vysotskite (PdS) (P42/m), (100) surface, ending in Pd over 2 S and, on the other side, ending in 2 S over 3 Pd
functional: r2SCAN meta-GGA
averaged surface energy E_surf: 1.15 J m⁻²
mean direction-averaged surface stress (tensile positive): 0.4 N/m

In3AlSb4 (I-42m), interstitial In
functional: r2SCAN+rVV10 with HSE06 band edges
remark: further charges may be stable
(0/+) defect level above the top of the valence band: 0.83 eV
(0/+) defect level below the bottom of the conduction band: 0.00 eV